First-principles data

rev-vdW-DF2 gives an ordered monolayer of the silanetriol C12H12O3Si (O-H* + R-Si(OH)3 → O-Si(OH)2R* + H2O, R = biphenyl-4-yl) on hydroxylated α-quartz SiO<sub>2</sub>(0001) (9.7 geminal silanols/nm²) (Γ = 4.87 molecules nm⁻², 2/cell) (remark: the silanes aren't cross-linked; includes a rearrangement of the surface) a mean number of bonds to the surface of 1 per molecule and a mean bond length from the molecule's Si to the surface's O of 1.65 Å.